DFT results

We ran r2SCAN meta-GGA on an In atom (bonded to 6 O; to 5 O without the defect; 2.90 Å from the defect) at interstitial H (charge +1; as a hydroxyl; nearest metals In at 2.5 Å, In at 2.6 Å, In at 2.8 Å, In at 2.9 Å and In at 2.9 Å) in amorphous mixed oxide of indium, gallium and zinc in the atomic proportions 10:1:1 (remark: such values missed their lab check, which had only other elements; a learned potential made the glass; the structure isn't a minimum in HSE06; includes a lasting rearrangement of the glass) and found that its quadrupole coupling C_Q of ¹¹⁵In is -381 MHz and its field-gradient asymmetry η is 0.47.
We ran DFT-LDA on monoclinic Hf0.5Zr0.5O2 (P21/c) with uncompensated O vacancies on 1.56% of O sites (epitaxially strained to the (001) plane of the polar phase at 0% biaxial strain, in its own lowest-energy orientation, single Hf16Zr16O63 SQS) (remark: not checked against measurements) and found that its shortest edge of the pseudocubic cell is 4.997 Å, its middle edge of the pseudocubic cell is 5.197 Å and its longest edge of the pseudocubic cell is 5.207 Å.